| compound | system | method | remark | ΔE_seg (this site minus the equivalent site at 4.6 Å depth) [eV] |
|---|---|---|---|---|
| Si in place of one Zr atom 4.3 Å below the Si-terminated ZrSi2(021) surface | axes c < a < b | rev-vdW-DF2 | this method missed its lab check on pure metals; reference state: metastable, as a structure with a displaced host atom lies lower | 0.02 |